We ran HSE06 hybrid DFT on interstitial As in MgZn3Se4 (P-43m) (an ordered alloy) (remark: the guest may have taken a host atom's site) and found that its distance between As and its nearest neighbor Se in the +3 charge state is 2.38 Å.